Simulation summary

With r²SCAN, we obtain for a film with its surfaces parallel to the (100) planes of LaPdSb₂ (thickness ≈ 9 Å, Sn substituted for the outermost Sb) (remark: doubtful) a N(E) within ~0.2 eV of EF of 0.438 states/eV per atom.

Calculations on a two-dimensional structure of TaWO₄ (space group No. 8) (layer count 1) with r2SCAN+D3(BJ) yield a N(E) within ~0.2 eV of EF of 0.324 states/eV per atom.

With r²SCAN, we obtain for a film with its surfaces parallel to the (110) planes of Ta₃In (thickness ≈ 7 Å, Mg substituted for the outermost In) a N(E) within ~0.2 eV of EF of 0.993 states/eV per atom.

Calculations on Pt₂ZnGe₂ (space group No. 164) with PBEsol yield a N(E) within ~0.2 eV of EF of 0.426 states/eV per atom, an elastic stiffness constant C11 of 149.6 GPa, an elastic stiffness constant C12 of 145.8 GPa, an elastic stiffness constant C13 of 123.9 GPa, an elastic stiffness constant C33 of 194.2 GPa and an elastic stiffness constant C44 of 34.16 GPa.

With N12, we obtain for the (001) surface of CoCrP2 (space group P21/m) (17.3 Å film) a N(E) within ~0.2 eV of EF of 0.799 states/eV per atom.

Calculations on the (110) facet of Rh₅Cu (space group No. 123) (thickness t = 5.7 Å) with LDA yield a N(E) within ~0.2 eV of EF of 1.800 states/eV per atom.

With r²SCAN, we obtain for the (010) facet of Sc₃RhGaAl₂Sn₂ (space group No. 38) (thickness t = 12.0 Å) a N(E) within ~0.2 eV of EF of 0.436 states/eV per atom.

With r²SCAN, we obtain for the (110) facet of wolframite-type FeMoO₄ (thickness t = 10.7 Å) (remark: doubtful) a N(E) within ~0.2 eV of EF of 0.428 states/eV per atom, a DOS spin polarization near EF of -59.12 % and a maximum atom-resolved spin moment of 3.889 Bohr magnetons.